a RuNbP(001) slab in No. 62 (14.3 Å thick) was studied in hybrid DFT (HSE06), where its electronic DOS in a window of about ±0.2 eV centered on the Fermi energy equals 0.302 states/eV per atom.
an In3Ni7(100) slab in No. 12 (6.5 Å thick) was studied in DFT (r2SCAN), where its electronic DOS in a window of about ±0.2 eV centered on the Fermi energy equals 1.078 states/eV per atom.